LAK on r2SCAN geometries gives a Zn atom (bonded to 5 O; 2.59 Å from the defect) at interstitial H (charge -1; as a hydroxyl; nearest metals Zn at 2.3 Å, Zn at 2.6 Å, Zn at 2.6 Å, In at 2.7 Å and Zn at 2.9 Å) in amorphous InGaZnO4 quenched at 3 K/ps (remark: such values missed their lab check; a learned potential made the glass; metals trap two of the electrons, and in HSE06 such forms are almost never as stable as charge +1; includes a lasting rearrangement of the glass) a quadrupole coupling C_Q of ⁶⁷Zn of 7.3 MHz.